{"formula": "a-ZrSiO₄", "case": "point defect Va(O), site-averaged, electron reservoir at the VBM and atomic reservoir of O₂ molecules", "xc": "r2SCAN", "remark": "the same calculation in HSE06 failed its lab check; a learned potential made the glass", "ΔHf of the defect, charge state +2 [eV]": -1.09, "ΔHf of the defect, charge state +1 [eV]": 2.36, "ΔHf of the defect, charge state 0 [eV]": 5.33, "ΔHf of the defect, charge state -1 [eV]": 9.55, "ΔHf of the defect, charge state -2 [eV]": 13.82}
{"formula": "amorphous Ge27Sb19Se54", "xc": "r2SCAN with HSE06's shift", "remark": "a learned potential made the glass", "n (λ = 1550 nm)": 3.403}
{"formula": "amorphous FeB alloy (atomic ratio Fe:B = 73:27)", "xc": "r2SCAN", "remark": "a learned potential made the glass", "dens. [g/cm³]": 7.219, "mean coordination number": 11.995, "average bond distance [Å]": 2.426, "ΔE_form [eV atom⁻¹]": -0.013}
{"formula": "a-Hf–Ge–O (30.7 at.% Hf, 2.7 at.% Ge and 66.7 at.% O)", "xc": "r2SCAN+rVV10", "remark": "a learned potential made the glass", "mass density ρm [g/cm³]": 9.07}
{"formula": "a-SiSbTeSe (atomic ratio Si:Sb:Te:Se = 18:16:52.1:13.9)", "xc": "a learned potential", "dens. [g/cm³]": 4.750, "number density [atoms/nm³]": 28.041, "mean coordination number": 2.669}
{"formula": "a-Si–B–Mg–Al–O (18.8 at.% Si, 8.3 at.% B, 6.8 at.% Mg, 3.8 at.% Al and 62.4 at.% O)", "xc": "r2SCAN+rVV10", "remark": "a learned potential made the glass", "optical dielectric constant": 2.32, "ε(0)": 5.19}
{"formula": "amorphous Zn51Al35Ga7Mg7 oxide", "xc": "r2SCAN+rVV10", "remark": "a learned potential made the glass", "optical dielectric constant": 3.35, "ε(0)": 10.8}
{"formula": "amorphous Ge29Sb27Te24Se20", "xc": "r2SCAN with HSE06's shift", "remark": "a learned potential made the glass", "n (λ = 1550 nm)": 4.633}